Calculated properties

With r2SCAN meta-GGA, we obtain for TiNbMoCu (space group Pmmm) ((001)-plane biaxial strain: +1.5%) a density of states within about 0.4 eV of the Fermi energy of 0.850 states/eV per atom, a ΔE vs. the undeformed cell of 5.154 meV/atom and a ⟨σ$_{∥}$⟩ (tension positive) of 3.668 GPa.

Calculations on TiRh (space group P4/mmm) (-1.5% uniaxial deformation along [001]) with r2SCAN meta-GGA yield a mean magnitude of the group velocity on the Fermi surface of 3.491 10⁵ m/s, a ΔE vs. the undeformed cell of 0.931 meV/atom and a uniaxial stress (tension positive) of -1.141 GPa.

With DFT (PBEsol), we obtain for CdHgSSe (space group Ima2) a mean atomic volume of 26.9 A^3/atom.

Calculations on V$_{2}$W$_{2}$C$_{3}$ (space group C2/m) with PET-OMat-S (machine-learned potential) yield an arithmetic mean of the Voigt and Reuss shear moduli of 159.8 GPa, a Young's modulus E in the Hill approximation of 401.7 GPa, a Voigt-Reuss-Hill Poisson ratio ν$_{VRH}$ of 0.257, a polycrystalline P-wave velocity of 6.595 km s⁻¹, a transverse sound velocity v$_{t}$ of the polycrystalline aggregate of 3.771 km s⁻¹ and a θ$_{D}$^el of 566.5 K.

Calculations on GaNbO$_{4}$ (space group Cmmm) with LDA (VWN) yield a theoretical electronic band gap of 1.61 eV.

Calculations on Co$_{5}$CuTi$_{6}$ (space group Cmmm) ((100)-plane biaxial strain: +2%) with DFT (PBEsol) yield an a-axis lattice constant of 4.075 angstrom, a lattice constant b of 12.76 angstrom, a lattice parameter c of 6.057 angstrom, a density of 6.808 g/cm^3, a mean nearest-neighbour (NN) spacing of 2.535 angstrom and a shortest center-to-vertex distance in the Ti coordination polyhedron of 2.519 angstrom.

Calculations on gamma-Ni (-1.5% uniaxial deformation along [111]) with TPSS yield a theoretical electronic band gap of 0.00 eV. As measured, unstrained Ni (Fm-3m) has a band gap of 0 eV (a metal, no gap).

With HSE06 hybrid DFT, we obtain for CrSbF$_{6}$ (space group R$\bar{3}$) (remark: doubtful: it relaxed to a cell whose proportions differ from the given one's by over 8%) an E$_{f}$ of -2.66 eV per atom.

With r²SCAN+SOC, we obtain for BaTiP$_{2}$ (space group R$\bar{3}$m) a density of states within about 0.2 eV of the Fermi energy of 0.220 states/eV per atom and a mean magnitude of the group velocity on the Fermi surface of 4.862 10⁵ m/s.

Calculations on PtNi2Al3 (space group P4/mmm) (on the lattice of MnNi2Al3) with r2SCAN meta-GGA yield a mean nearest-neighbour (NN) spacing of 2.503 angstrom and an average Pt-site bond length (14 nearest neighbors) of 2.787 angstrom.

With DFT (PBEsol), we obtain for scheelite-type SmAsO$_{4}$ ((001)-plane biaxial strain: +1.6%) an a-axis lattice constant of 5.162 angstrom, a lattice parameter c of 11.14 angstrom, a density of 6.472 g/cm^3, a mean nearest-neighbour (NN) spacing of 1.831 angstrom and an ε$_{⊥}$ (normal to the (001) plane) of -1.414 %.

Calculations on SrAu$_{4}$Sn (space group F$\bar{4}$3m) with r2SCAN meta-GGA yield a mean atomic volume of 21.5 A^3/atom.

With r2SCAN meta-GGA, we obtain for Ga$_{2}$Al$_{2}$B$_{3}$As$_{7}$ (space group R3m) an a-axis lattice constant of 3.746 angstrom, a lattice parameter c of 65.17 angstrom, a density of 4.720 g/cm^3, a mean nearest-neighbour (NN) spacing of 2.231 angstrom, a shortest center-to-vertex distance in the Al coordination polyhedron of 2.363 angstrom and a largest Al–ligand distance in the first coordination shell of 2.465 angstrom.

Calculations on Mn2AuCuN (space group P4/mmm) with DFT (PBEsol) yield a density of states within about 0.4 eV of the Fermi energy of 0.570 states/eV per atom, a largest local magnetic moment (spin contribution) of 3.038 μB and a μ$_{orb}$ of the most magnetic element of -0.004 μB.

Calculations on Pb$_{2}$CdSSe$_{2}$ (space group I4mm) ((001) biaxial strain, ε$_{∥}$ = +1.6%, ε$_{⊥}$ = 0) with DFT (PBEsol) yield a density of states within about 0.2 eV of the Fermi energy of 0.082 states/eV per atom, a ΔE vs. the undeformed cell of 5.014 meV/atom and a ⟨σ$_{∥}$⟩ (tension positive) of 2.013 GPa.

Calculations on PtMoO$_{4}$ (space group P$\bar{1}$) with DFT (PBEsol) yield a mean atomic volume of 10.8 A^3/atom.

With r2SCAN meta-GGA, we obtain for Ni$_{6}$InO$_{8}$ (space group Fm$\bar{3}$m) a density of 5.555 g/cm^3, a mean nearest-neighbour (NN) spacing of 1.881 angstrom, an a-axis lattice constant of 8.927 angstrom and an average Ni-site bond length (4 nearest neighbors) of 1.857 angstrom.

Calculations on Nb$_{6}$MoPd (space group I4/mmm) ((110)-plane biaxial strain: -1%) with r2SCAN meta-GGA yield a density of states within about 0.2 eV of the Fermi energy of 0.737 states/eV per atom, a ΔE vs. the undeformed cell of 3.048 meV/atom and a ⟨σ$_{∥}$⟩ (tension positive) of -2.657 GPa.

With EAM (force field), we obtain for Co$_{5}$Al (space group P$\bar{6}$2m) ((0001)-plane biaxial strain: +2%) a mean atomic volume of 11.1 A^3/atom.

With vdW-DF-cx, we obtain for Ge$_{6}$H$_{16}$O$_{4}$P$_{2}$ (space group P$\bar{1}$) (remark: doubtful) a m$_{e}$* of 0.79 m_e.

Calculations on half-Heusler TbPtSb with BEEF-vdW yield a density of states within about 0.2 eV of the Fermi energy of 2.014 states/eV per atom, a mean magnitude of the group velocity on the Fermi surface of 0.430 10⁵ m/s, a spin polarization P close to the Fermi level of -94.34 % and a largest local magnetic moment (spin contribution) of 5.714 μB.

With HSE03+SOC, we obtain for BaIn$_{6}$Al$_{2}$ (space group P4/mmm) a theoretical electronic band gap of 0.00 eV.

Calculations on MgZnC$_{2}$N$_{4}$ (space group R$\bar{3}$m) with WC yield a mean atomic volume of 10.8 A^3/atom.

With PET-OMat-S (machine-learned potential), we obtain for LaPdGeN (space group P4/nmm) an E$_{f}$ of -0.96 eV per atom.